Calculated properties

* K₄BeAs₂ [R3̄m, #166]: r2SCAN+rVV10 formation energy -0.56 eV per atom
* LiCrF₆ (201̄) surface [P1̄, #2]: r2SCAN+U+rVV10 surface energy 0.21 J/m²